- monoclinic Hf3GeO8 (space group P2/m), neutral germanium-on-hafnium antisite (site 2 of 2), 24-atom cell, from the pure elements: r2SCAN formation energy 6.59 eV
- Zr2TaSe6, neutral tantalum-on-zirconium antisite in a sheet, 36-atom cell, from the pure elements: LDA (remark: doubtful: it includes the strain energy of another functional's geometry) formation energy 2.12 eV
- trigonal Hf2ZrS4Te2 (space group P-3m1), neutral tellurium-on-sulfur antisite (next to 3 Hf), 36-atom cell, from the pure elements: vdW-DF (remark: doubtful: it includes the strain energy of another functional's geometry) formation energy 1.95 eV
- orthorhombic Nb8Al (space group Fmmm), neutral niobium-on-aluminum antisite, 36-atom cell, Al-rich: HSE06 (remark: doubtful: it includes the strain energy of another functional's geometry) formation energy 0.62 eV